First-principles data

Task: estimate the HSE06 hybrid DFT result for the (11-20) surface of Pb4SSe2Te in R3m (6.5 Å film).
Answer: electron affinity 3.77 eV

Q: What does r2SCAN+D3(BJ)-ATM give for the (110) surface of Sr3CaS4 in P4/mmm (5.9 Å film)?
A: The electron affinity is 1.61 eV.

Task: estimate the HISS result for a (100)-oriented surface of Cr2MnZnF8 in C2/m (t_film = 3.4 Å) (remark: not the ground state).
Answer: electron affinity 4.04 eV

Q: What does HSE06 hybrid DFT give for a (010)-oriented surface of LaPTe in Pnma (t_film = 4.0 Å)?
A: The electron affinity is 4.36 eV.

Task: estimate the HSE06 hybrid DFT result for a (100)-oriented surface of Ga2AlN2P in Imm2 (t_film = 6.8 Å).
Answer: electron affinity 3.31 eV

Q: What does HSEsol give for a (110)-oriented surface of Fr2Se in Fm-3m (t_film = 11.9 Å)?
A: The electron affinity is 1.60 eV.

Q: What does rVV10 give for a sheet of gray As in R-3m (2 layers)?
A: The electron affinity is 4.28 eV.

Task: estimate the r2SCAN meta-GGA result for a (100)-oriented surface of perovskite CaPbO3 (t_film = 11.8 Å).
Answer: electron affinity 5.50 eV

Q: What does r2SCAN+D3(BJ)-ATM give for a (010)-oriented surface of SrLaCuTe3 in P21/m (t_film = 4.4 Å)?
A: The electron affinity is 2.97 eV.

Task: estimate the HSE06 hybrid DFT result for a (010)-oriented surface of Mg2Cd3Se2Te3 in Imm2 (t_film = 8.9 Å).
Answer: electron affinity 3.72 eV

Task: estimate the PBEsol+D3(BJ) result for the (010) surface of Be2HgZnSe4 in Cm (7.7 Å film).
Answer: electron affinity 3.90 eV

Task: estimate the HSE03 result for a (11-20)-oriented surface of InGa3N2As2 in P3m1 (t_film = 5.4 Å).
Answer: electron affinity 4.24 eV